Simulation summary

Compound, Case, Theory, Remark, Result
single gas-phase pair of neutral Ne and Sr atoms, "lowest electronic state found, the interaction energy over the bare nuclei's repulsion", scalar-relativistic r2SCAN, not checked against measurements, screening function at r = 1.1 Å 0.00943; screening function at r = 1.2 Å 0.00711; screening function at r = 1.3 Å 0.00531; screening function at r = 1.4 Å 0.00391; screening function at r = 1.5 Å 0.00283; screening function at r = 1.6 Å 0.00203
single gas-phase pair of neutral Ca and Y atoms, "lowest electronic state found, the interaction energy over the bare nuclei's repulsion", scalar-relativistic r2SCAN, not checked against measurements, screening function at r = 0.6 Å 0.0434; screening function at r = 0.7 Å 0.0315; screening function at r = 0.8 Å 0.0230; screening function at r = 0.9 Å 0.0166; screening function at r = 1 Å 0.0121; screening function at r = 1.1 Å 0.00893
single gas-phase pair of neutral Mn and Cs atoms, "lowest electronic state found, the interaction energy over the bare nuclei's repulsion", scalar-relativistic r2SCAN, not checked against measurements, screening function at r = 0.3 Å 0.129; screening function at r = 0.35 Å 0.102; screening function at r = 0.4 Å 0.0816; screening function at r = 0.45 Å 0.0659; screening function at r = 0.5 Å 0.0525; screening function at r = 0.6 Å 0.0340
single gas-phase pair of neutral Si and Tl atoms, "lowest electronic state found, the interaction energy over the bare nuclei's repulsion", scalar-relativistic r2SCAN, "not checked against measurements; lacks spin-orbit coupling, which matters here", screening function at r = 1.6 Å 0.000954; screening function at r = 1.8 Å 0.000351; screening function at r = 2 Å 2.4e-05; screening function at r = 2.2 Å -0.000195; screening function at r = 2.4 Å -0.000314
single gas-phase pair of neutral Ni and Ba atoms, "lowest electronic state found, the interaction energy over the bare nuclei's repulsion", scalar-relativistic r2SCAN, not checked against measurements, screening function at r = 1.3 Å 0.00189; screening function at r = 1.4 Å 0.00120; screening function at r = 1.5 Å 0.000713; screening function at r = 1.6 Å 0.000375; screening function at r = 1.8 Å -1.23e-05; screening function at r = 2 Å -0.000181
single gas-phase pair of neutral Ge and Kr atoms, "lowest electronic state found, the interaction energy over the bare nuclei's repulsion", scalar-relativistic r2SCAN, not checked against measurements, screening function at r = 0.6 Å 0.0380; screening function at r = 0.7 Å 0.0247; screening function at r = 0.8 Å 0.0165; screening function at r = 0.9 Å 0.0115; screening function at r = 1 Å 0.00834; screening function at r = 1.1 Å 0.00613
single gas-phase pair of neutral C and W atoms, "lowest electronic state found, the interaction energy over the bare nuclei's repulsion", scalar-relativistic r2SCAN, not checked against measurements, screening function at r = 0.2 Å 0.221; screening function at r = 0.25 Å 0.168; screening function at r = 0.3 Å 0.131; screening function at r = 0.35 Å 0.103; screening function at r = 0.4 Å 0.0818; screening function at r = 0.45 Å 0.0653
single gas-phase pair of neutral Li and Pt atoms, "lowest electronic state found, the interaction energy over the bare nuclei's repulsion", scalar-relativistic r2SCAN, not checked against measurements, screening function at r = 0.4 Å 0.0865; screening function at r = 0.45 Å 0.0695; screening function at r = 0.5 Å 0.0563; screening function at r = 0.6 Å 0.0377
single gas-phase pair of neutral B and I atoms, "lowest electronic state found, the interaction energy over the bare nuclei's repulsion", scalar-relativistic r2SCAN, not checked against measurements; the basis may hold a barely bound electron too tightly, screening function at r = 0.15 Å 0.344
single gas-phase pair of neutral In and Ba atoms, "lowest electronic state found, the interaction energy over the bare nuclei's repulsion", scalar-relativistic r2SCAN, not checked against measurements, screening function at r = 1.4 Å 0.00224; screening function at r = 1.5 Å 0.00168; screening function at r = 1.6 Å 0.00127; screening function at r = 1.8 Å 0.000707; screening function at r = 2 Å 0.000379; screening function at r = 2.2 Å 0.000188
single gas-phase pair of neutral He and Mn atoms, "lowest electronic state found, the interaction energy over the bare nuclei's repulsion", scalar-relativistic r2SCAN, not checked against measurements, screening function at r = 1.2 Å 0.00947; screening function at r = 1.3 Å 0.00697; screening function at r = 1.4 Å 0.00529; screening function at r = 1.5 Å 0.00415; screening function at r = 1.6 Å 0.00337; screening function at r = 1.8 Å 0.00242
single gas-phase pair of neutral As and Ta atoms, "lowest electronic state found, the interaction energy over the bare nuclei's repulsion", scalar-relativistic r2SCAN, not checked against measurements, screening function at r = 0.8 Å 0.0111; screening function at r = 0.9 Å 0.00764
single gas-phase pair of neutral C and V atoms, "lowest electronic state found, the interaction energy over the bare nuclei's repulsion", scalar-relativistic r2SCAN, not checked against measurements, screening function at r = 0.1 Å 0.506; screening function at r = 0.125 Å 0.443; screening function at r = 0.15 Å 0.391; screening function at r = 0.2 Å 0.305; screening function at r = 0.25 Å 0.237; screening function at r = 0.3 Å 0.187
single gas-phase pair of neutral Nb and Tc atoms, "lowest electronic state found, the interaction energy over the bare nuclei's repulsion", scalar-relativistic r2SCAN, not checked against measurements, screening function at r = 0.7 Å 0.0237; screening function at r = 0.8 Å 0.0162; screening function at r = 0.9 Å 0.0107
single gas-phase pair of neutral F and Au atoms, "lowest electronic state found, the interaction energy over the bare nuclei's repulsion", scalar-relativistic r2SCAN, not checked against measurements, screening function at r = 0.6 Å 0.0343; screening function at r = 0.7 Å 0.0229; screening function at r = 0.8 Å 0.0155; screening function at r = 0.9 Å 0.0105; screening function at r = 1 Å 0.00702; screening function at r = 1.1 Å 0.00452
single gas-phase pair of neutral Li and Bi atoms, "lowest electronic state found, the interaction energy over the bare nuclei's repulsion", scalar-relativistic r2SCAN, "not checked against measurements; lacks spin-orbit coupling, which matters here", screening function at r = 2.2 Å -0.000471; screening function at r = 2.4 Å -0.000847
single gas-phase pair of neutral Br and Tl atoms, "lowest electronic state found, the interaction energy over the bare nuclei's repulsion", scalar-relativistic r2SCAN, "not checked against measurements; lacks spin-orbit coupling, which matters here", screening function at r = 1.1 Å 0.00420; screening function at r = 1.2 Å 0.00296; screening function at r = 1.3 Å 0.00209; screening function at r = 1.4 Å 0.00147; screening function at r = 1.5 Å 0.00101; screening function at r = 1.6 Å 0.000675
an isolated pair of neutral Rh and Bi atoms, "lowest electronic state found, the interaction energy over the bare nuclei's repulsion", scalar-relativistic r2SCAN, "not checked against measurements; lacks spin-orbit coupling, which matters here", screening function at r = 2 Å 2.76e-05; screening function at r = 2.2 Å -5.42e-05; screening function at r = 2.4 Å -8.63e-05
single gas-phase pair of neutral Se and In atoms, "lowest electronic state found, the interaction energy over the bare nuclei's repulsion", scalar-relativistic r2SCAN, not checked against measurements, screening function at r = 0.3 Å 0.125; screening function at r = 0.35 Å 0.0989; screening function at r = 0.45 Å 0.0635; screening function at r = 0.5 Å 0.0506; screening function at r = 0.6 Å 0.0339; screening function at r = 0.7 Å 0.0237
single gas-phase pair of neutral Co and Re atoms, "lowest electronic state found, the interaction energy over the bare nuclei's repulsion", scalar-relativistic r2SCAN, not checked against measurements, screening function at r = 0.7 Å 0.0170; screening function at r = 0.8 Å 0.0108; screening function at r = 0.9 Å 0.00696
single gas-phase pair of neutral Ta and Tl atoms, "lowest electronic state found, the interaction energy over the bare nuclei's repulsion", scalar-relativistic r2SCAN, not checked against measurements, screening function at r = 0.45 Å 0.0412; screening function at r = 0.5 Å 0.0320; screening function at r = 0.6 Å 0.0196; screening function at r = 0.7 Å 0.0127; screening function at r = 0.8 Å 0.00840; screening function at r = 0.9 Å 0.00567
an isolated pair of neutral Ti and Rh atoms, "lowest electronic state found, the interaction energy over the bare nuclei's repulsion", scalar-relativistic r2SCAN, not checked against measurements; r2SCAN's free Ti atom has a configuration that isn't the lowest in CCSD(T), screening function at r = 0.9 Å 0.0109; screening function at r = 1 Å 0.00712; screening function at r = 1.1 Å 0.00458; screening function at r = 1.2 Å 0.00283; screening function at r = 1.3 Å 0.00161; screening function at r = 1.4 Å 0.000768
an isolated pair of neutral Ti atoms, "lowest electronic state found, the interaction energy over the bare nuclei's repulsion", scalar-relativistic r2SCAN, not checked against measurements; r2SCAN's free Ti atom has a configuration that isn't the lowest in CCSD(T), screening function at r = 1.4 Å 0.00117; screening function at r = 1.5 Å 0.000457; screening function at r = 1.6 Å 1.37e-05; screening function at r = 1.8 Å -0.000397
single gas-phase pair of neutral Mg and As atoms, "lowest electronic state found, the interaction energy over the bare nuclei's repulsion", scalar-relativistic r2SCAN, not checked against measurements, screening function at r = 1.8 Å 0.000838; screening function at r = 2 Å 0.000175; screening function at r = 2.2 Å -0.000142; screening function at r = 2.4 Å -0.000314
single gas-phase pair of neutral C and Nb atoms, "lowest electronic state found, the interaction energy over the bare nuclei's repulsion", scalar-relativistic r2SCAN, not checked against measurements, screening function at r = 1.5 Å -0.00170
single gas-phase pair of neutral Rh and Ir atoms, "lowest electronic state found, the interaction energy over the bare nuclei's repulsion", scalar-relativistic r2SCAN, "not checked against measurements; lacks spin-orbit coupling, which matters here", screening function at r = 1.1 Å 0.00325; screening function at r = 1.2 Å 0.00214; screening function at r = 1.3 Å 0.00138; screening function at r = 1.4 Å 0.000874; screening function at r = 1.5 Å 0.000520; screening function at r = 1.6 Å 0.000282
single gas-phase pair of neutral Ni and Re atoms, "lowest electronic state found, the interaction energy over the bare nuclei's repulsion", scalar-relativistic r2SCAN, not checked against measurements, screening function at r = 0.35 Å 0.0865; screening function at r = 0.4 Å 0.0666; screening function at r = 0.45 Å 0.0522; screening function at r = 0.5 Å 0.0416; screening function at r = 0.6 Å 0.0266; screening function at r = 0.7 Å 0.0168
an isolated pair of neutral Br and Ru atoms, "lowest electronic state found, the interaction energy over the bare nuclei's repulsion", scalar-relativistic r2SCAN, not checked against measurements, screening function at r = 0.3 Å 0.129; screening function at r = 0.35 Å 0.100; screening function at r = 0.4 Å 0.0806; screening function at r = 0.45 Å 0.0654; screening function at r = 0.5 Å 0.0517; screening function at r = 0.6 Å 0.0336
single gas-phase pair of neutral C and Cu atoms, "lowest electronic state found, the interaction energy over the bare nuclei's repulsion", scalar-relativistic r2SCAN, not checked against measurements, screening function at r = 0.125 Å 0.422; screening function at r = 0.15 Å 0.367; screening function at r = 0.2 Å 0.277; screening function at r = 0.25 Å 0.213; screening function at r = 0.3 Å 0.169; screening function at r = 0.35 Å 0.137
an isolated pair of neutral He and Li atoms, "lowest electronic state found, the interaction energy over the bare nuclei's repulsion", scalar-relativistic r2SCAN, not checked against measurements, screening function at r = 0.05 Å 0.791; screening function at r = 0.07 Å 0.722; screening function at r = 0.1 Å 0.635; screening function at r = 0.125 Å 0.576; screening function at r = 0.15 Å 0.527; screening function at r = 0.2 Å 0.453
single gas-phase pair of neutral Na and Sb atoms, "lowest electronic state found, the interaction energy over the bare nuclei's repulsion", scalar-relativistic r2SCAN, not checked against measurements, screening function at r = 0.2 Å 0.249; screening function at r = 0.25 Å 0.192; screening function at r = 0.3 Å 0.153; screening function at r = 0.35 Å 0.124; screening function at r = 0.4 Å 0.101; screening function at r = 0.45 Å 0.0820
an isolated pair of neutral N and Bi atoms, "lowest electronic state found, the interaction energy over the bare nuclei's repulsion", scalar-relativistic r2SCAN, "not checked against measurements; lacks spin-orbit coupling, which matters here", screening function at r = 1.4 Å 0.00136; screening function at r = 1.5 Å 0.000546; screening function at r = 1.6 Å 6.88e-06; screening function at r = 1.8 Å -0.000515; screening function at r = 2 Å -0.000616